Task: estimate the SG4 result for AcLaTl2S4 [P2/m].
Answer: calculated electronic band gap 1.9 eV

Task: estimate the HSE06+D3 result for S [Cmcm] (at 8 GPa).
Answer: calculated direct gap Eg,dir 1.419 eV

Task: estimate the r²SCAN result for Y2ScInN4 [Cmmm] (+2.4% biaxial strain in the (001) plane, other dimensions held).
Answer: average nearest-neighbor distance 2.365 angstrom, shortest center-to-vertex distance in the N coordination polyhedron 2.305 angstrom and maximum first-shell bond length around nitrogen 2.570 angstrom

Q: What does MACE-MPA-0 (machine-learned potential) give for TiZr2N3 [No. 71] (remark: without LO-TO splitting)?
A: The highest Γ-point phonon frequency is 504 cm-1.

Task: estimate the LDA result for AuSrGe3 [No. 107].
Answer: mean density of states in a window of roughly ±0.2 eV centred on EF 0.241 states/eV per atom

Q: What does RPA@r²SCAN give for TiRuAl2 [P-6m2]?
A: The E_f is -0.4 eV atom⁻¹.

Task: estimate the HSE06 result for ZnNa4As2 [No. 166].
Answer: calculated direct gap Eg,dir 1.331 eV

Q: What does PBEsol give for Rh6ZnGaSn4 [P6/mmm]?
A: The bulk elastic modulus is 150 GPa.

Task: estimate the HSE06 result for GaInAs2 [No. 156].
Answer: E_f -0.4 eV atom⁻¹

Task: estimate the PBEsol result for Cd4Se2STe [No. 6].
Answer: min. optical phonon freq. at Γ (imag. as negative) 25.62 cm-1

Q: What does PET-MAD-S 1.6 (machine-learned potential) give for InBi2Te4Cl [No. 12]?
A: The Debye temperature derived from elastic moduli is 134.0 K.

Task: estimate the HSE06 result for stannite-type SnHgCu2Te4.
Answer: calculated direct gap Eg,dir 0.368 eV